Computed values

Zinc substituting for gallium (Zn_Ga) in ordered Cs0.5Rb0.5In0.5Ga0.5O2 in I-4 was studied in r2SCAN, against HSE06's band edges, where its defect's acceptor level, above the valence-band top equals 1.68 eV and its defect's deepest level, from the nearer band edge equals 1.68 eV.
Within HSE06, Hf8O15F2 in P-1 is found to have a theoretical least direct gap of 5.80 eV.
Within r²SCAN, gallium monosulfide in C2/m is found to have a magnetic moment of 0.00 μB per atom.
Within r2SCAN+rVV10, BTON in Cmcm is found to have a magnetic moment of 0.00 μB per atom.
The (1-10) face of In2Ga3AlAs6 in P1 was studied in r2SCAN+rVV10, where its surface energy equals 0.72 J/m².
Within the study of adsorption in HSE06+D4 (starting from r2SCAN+rVV10's structures), the (001) face of Ba4SiTeSe in I212121 (slab: large) (remark: at this coverage) is found to have an adsorption energy of H by HSE06+D4 of -0.49 eV.
Within r2SCAN+rVV10, SbS2 in P-3m1 is found to have an exfoliation energy of 21.4 meV/Å² and an exfoliation energy without the dispersion term of 4.7 meV/Å².
Within r²SCAN, the (210) face of TiCoGe in F-43m is found to have a surface energy of 1.83 J/m².
Within r²SCAN, Ba6Y6RhPd24Zn8 in Pm-3m is found to have a density of 8.31 g/cm³, an energy above competing phases of 23 meV/atom, a cohesive energy of 4.11 eV/atom and a states at Fermi level of 0.32 per eV per atom.
Within r²SCAN, AgTiIO6 in P312 is found to have a formation energy of -1.24 eV per atom.
Ti35N36 in P3m1 was studied in PBEsol, where its magnetic moment equals 0.00 μB per atom.
Within r²SCAN, LuHf2Ta4N8 in P2/m is found to have a magnetic moment of 0.00 μB per atom.
Within r²SCAN, yttrium oxysulphate in C2/c is found to have a magnetic moment of 0.00 μB per atom.
Within r²SCAN, Mg15Be3Al2 in P-6m2 is found to have a density of 1.86 g/cm³, an energy above competing phases of 160 meV/atom, a cohesive energy of 2.06 eV/atom and a states at Fermi level of 0.36 per eV per atom.
Within the study of a defect in HSE06 (on r2SCAN+rVV10's structures), interstitial H in CaYGaGeO6 in P21 is found to have a defect's acceptor level by HSE06, above the valence-band top of 5.09 eV, a defect's deepest level by HSE06, from the nearer band edge of 0.13 eV and an interstitial hydrogen's donor level below the conduction-band bottom, by HSE06 of 0.13 eV.
Within r2SCAN+rVV10, the (010) face of KHTe2O6F2 in P1 (remark: may be polar) is found to have a surface energy of 0.75 J/m².
InAlO3 in C2/m was studied in HSE06, where its formation energy equals -2.36 eV per atom.
Mg2RhTe3 in P63/mmc was studied in r²SCAN, where its largest atomic moment equals 0.58 μB, its magnetisation equals 0.08 T, its size of the spin polarisation at Fermi level equals 80 % and its lead of parallel spins over the best other order equals 5 meV per magnetic atom.
Within r²SCAN, SrHf2O5 in Amm2 is found to have a volume of 13.7 Å³ per atom.
NiPt2Cu in P4/mmm was studied in r²SCAN, where its density equals 16.00 g/cm³, its energy above competing phases equals 24 meV/atom, its cohesive energy equals 5.11 eV/atom and its states at Fermi level equals 0.68 per eV per atom.
ThGeO in P4/nmm was studied in r²SCAN, where its formation energy equals -2.24 eV per atom.
Within r²SCAN, YGeTe in P4/nmm is found to have a density of 6.27 g/cm³, an energy above competing phases of 163 meV/atom, a cohesive energy of 4.44 eV/atom and a states at Fermi level of 0.48 per eV per atom.
Within r2SCAN+rVV10, MnNb7S16 in Pmma is found to have a volume of 19.3 Å³ per atom.
PtTe6 in R-3 was studied in r2SCAN+rVV10, where its volume equals 28.1 Å³ per atom.
Zn14InGa3O20 in Pm was studied in r²SCAN, where its theoretical band gap equals 1.36 eV.
Within r²SCAN, Hf2Pt2AlSb in I-42d is found to have a theoretical band gap of 1.15 eV.
Within r²SCAN, NaCo2ThN2 in P-4m2 is found to have a formation energy of -0.49 eV per atom.
LiInP2Se6 in P-31c was studied in r2SCAN+rVV10, where its shear modulus equals 17 GPa and its Young's modulus equals 43 GPa.
Within r²SCAN, vanadium(II) selenide in P63/mmc (ISPIN = 1) is found to have a density of 6.93 g/cm³, a cohesive energy of 4.16 eV/atom and a states at Fermi level of 0.925 per eV per atom.
AgScHfSe2S2 in P4122 was studied in HSE06, where its theoretical band gap equals 1.49 eV.
half-Heusler YAuSn in F-43m was studied in r²SCAN, where its magnetic moment equals 0.00 μB per atom.
Within r²SCAN, La2CdNiO6 in P21/c is found to have a magnetic moment of 0.00 μB per atom.